Q: What does transition-state theory on rev-vdW-DF2//r2SCAN+rVV10 give for the reaction N-H* + Ru(EtCp)2 → N-Ru(EtCp)* + EtCpH (Ru(EtCp)2 = bis(ethylcyclopentadienyl)ruthenium) at a full inhibitor layer of phenol (bound by phenol → C6H5O* + H*; 1.7 per nm²), less one molecule per cell, on amorphous Si3N4 with surface densities of 4.3 NH2 and 4.3 NH per nm² (1.16 nm² surface unit cell, gas-phase pressure of 10 Pa) (remark: not checked against measurements; an unconfirmed saddle; its edge-sharing tetrahedra may be unusually reactive; one patch of a glass that a learned potential made; the slab has a lower form; with estimated vibrations)?
A: The lg(r_net / s⁻¹) per site, competing pathways excluded, T = 150 °C is -20.9, the lg(r_net / s⁻¹) per site, competing pathways excluded, T = 250 °C is -16.2 and the lg(r_net / s⁻¹) per site, competing pathways excluded, T = 350 °C is -13.0.

Task: estimate the transition-state theory on optB88-vdW//r2SCAN+rVV10 result for HfCl4 adsorbed on a full inhibitor layer of 1,2-ethanedithiol (bound by ethanedithiol → C2H5S2* + ½ H2; 3.4 per nm²), less one molecule per cell, on bare W(110) slab (A = 1.48 nm² per cell) (remark: not checked against measurements; with estimated vibrations).
Answer: Arrhenius desorption activation energy of the intact molecule at 250 °C 2.24 eV, log10 of the molecular desorption rate constant in s⁻¹ at 150 °C -8.4, log10 of the molecular desorption rate constant in s⁻¹ at 250 °C -3.3 and log10 of the molecular desorption rate constant in s⁻¹ at 350 °C 0.2

Q: What does transition-state theory on rev-vdW-DF2//r2SCAN+rVV10 give for tricarbonyl(trimethylenemethane)ruthenium adsorbed on a full inhibitor layer of acetylacetone (enol) (bound by Hacac → C5H7O2* + ½ H2; 2.7 per nm²), less one molecule per cell, on bare Cu(111) slab (A = 1.48 nm² per cell) (remark: not checked against measurements; the inhibitors move aside, over an unknown barrier; with estimated vibrations)?
A: The log10 of the molecular desorption rate constant in s⁻¹ at 150 °C is 12.4.

Q: What does transition-state theory on rev-vdW-DF2//r2SCAN+rVV10 give for the reaction MoCl5 → MoCl4* + Cl* (opening one of the surface's Si-Ge bonds) on dimerized (100) face of Si0.5Ge0.5 (2×1 reconstruction, every dimer atom singly H-terminated) (1.22 nm² surface unit cell, gas-phase pressure of 10 Pa) (remark: this method missed its lab check on sticking probabilities; a higher saddle may lie on the way; its electronic state is in doubt; one random arrangement of the alloy; other bonds change too; the product can fall back, so it assumes a further step that takes 1 s; with estimated vibrations)?
A: The lg(r_net / s⁻¹) per site, competing pathways excluded, T = 150 °C is -3.5, the lg(r_net / s⁻¹) per site, competing pathways excluded, T = 250 °C is -3.2, the lg(r_net / s⁻¹) per site, competing pathways excluded, T = 350 °C is -4.6 and the lg(r_net / s⁻¹) per site, competing pathways excluded, T = 450 °C is -5.8.

Q: What does r2SCAN+rVV10 give for tricarbonyl(trimethylenemethane)ruthenium adsorbed on a full inhibitor layer of 2,2,6,6-tetramethyl-3,5-heptanedione (enol) (bound by Hthd → C11H19O2* + ½ H2; 1.7 per nm²) on bare TiN(100) (1.78 nm² cell)?
A: The interatomic distance of the closest molecule–inhibitor hydrogen–hydrogen pair is 2.22 Å, the z(Ru, precursor) − z(top heavy atom, undisturbed layer) is 1.4 Å and the total Bader charge of the adsorbed molecule is -0.02 e.

Task: estimate the r2SCAN+rVV10 result for the reaction [C6H6N]* + HfCpCl3 → Cl* + [C6H6N]Hf(C5H5)Cl2 (HfCpCl3 = trichloro(cyclopentadienyl)hafnium) at a full inhibitor layer of aniline (bound by aniline + OH* → C6H6N* + H2O; 4.2 per nm²), less one molecule per cell, on a-HfO2 with a surface OH coverage of 6.7 per nm² (A = 1.19 nm² per cell) (remark: not checked against measurements; one patch of a glass that a learned potential made).
Answer: ΔE, separated reactants → separated products 0.25 eV

Task: estimate the rev-vdW-DF2//r2SCAN+rVV10 result for MoCl5 adsorbed on α-cristobalite SiO2(101) surface with 4.9 Cl atoms per nm² (A = 1.63 nm² per cell) (remark: not checked against measurements).
Answer: energy change on adsorption of the intact molecule (negative if bound) -0.32 eV

Q: What does r2SCAN+rVV10 give for bis(cyclopentadienyl)dimethylhafnium adsorbed on a full inhibitor layer of butanethiol (bound by BuSH → C4H9S* + ½ H2; 5.7 per nm²) on bare Ru(0001) slab (A = 1.57 nm² per cell)?
A: The minimum Hf(molecule)–H(inhibitor) distance is 3.23 Å, the z(Hf, precursor) − z(top heavy atom, undisturbed layer) is 3.4 Å and the total Bader charge of the adsorbed molecule is 0.01 e.

Task: estimate the HSE06-D3(BJ)//r2SCAN+rVV10 result for the reaction MoCl5 → MoCl4* + Cl* at a full inhibitor layer of octylphosphonic acid (bound by OctPO3H2 → OctPO3H2*; 4.5 per nm²), less one molecule per cell, on a-Al2O3 with a surface OH coverage of 7.2 per nm² (A = 1.11 nm² per cell) (remark: not checked against measurements; a product has no bond to the surface, and might desorb; a surface atom is drawn up, over an unknown barrier; one patch of a glass that a learned potential made; the reference layer relaxed to a lower form; the slab has a lower form).
Answer: ΔE, separated reactants → adsorbed products -1.40 eV

Task: estimate the rev-vdW-DF2//r2SCAN+rVV10 result for the reaction O-H* + MoO2Cl2 → O-MoO2Cl* + HCl at a full inhibitor layer of ethanol (bound by EtOH + OH* → C2H5O* + H2O; 3.4 per nm²), less one molecule per cell, on Mo native oxide, modeled as a-MoO3 with 4.1 OH/nm² (A = 1.46 nm² per cell) (remark: not checked against measurements; from a constrained structure, not a true saddle; one patch of a glass that a learned potential made).
Answer: transition-state level, with the zero of energy at the separated reactants 0.02 eV, activation barrier relative to the adsorbed state 0.72 eV and inhibitor-induced shift in transition-state energy (inhibited minus uninhibited surface, each at its best site) -0.14 eV

Task: estimate the r2SCAN+rVV10 result for H2 adsorbed on a full inhibitor layer of (diethylamino)trimethylsilane (bound by SiMe3(NEt2) → C4H10N* + SiC3H9*; 1.3 per nm²) on bare Mo(110) (1.54 nm² cell) (remark: this method missed its lab check on layers' densities and losses).
Answer: energy change on adsorption of the intact molecule (negative if bound) -0.25 eV

Q: What does r2SCAN+rVV10 give for the reaction HfCl4 → HfCl3* + Cl* at a full inhibitor layer of pyridine (bound by pyridine → C5H4N* + ½ H2; 4.2 per nm²), less one molecule per cell, on bare Pt(111) slab (A = 1.67 nm² per cell) (remark: not checked against measurements; the inhibitors move aside, over an unknown barrier; the top may be a constrained point on the way into the layer)?
A: The transition-state level, with the zero of energy at the separated reactants is -0.60 eV and the inhibitor-induced shift in transition-state energy (inhibited minus uninhibited surface, each at its best site) is 1.09 eV.